Computed values

Compound; Symmetry; Functional; Fermi-level DOS projected onto Fe 3d orbitals (per eV per Fe atom); Fermi-level DOS projected onto In 5s orbitals (per eV per In atom); Fermi-level DOS projected onto In 5p orbitals (per eV per In atom); Fermi-level DOS projected onto Te 5s orbitals (per eV per Te atom); Fermi-level DOS projected onto Te 5p orbitals (per eV per Te atom); Fermi-level DOS projected onto O 2p orbitals (per eV per O atom)
FeIn₂O₈Te; Cmmm, orthorhombic; r2SCAN+U; 0.11; 0.004; 0.005; 0.002; 0.003; 0.14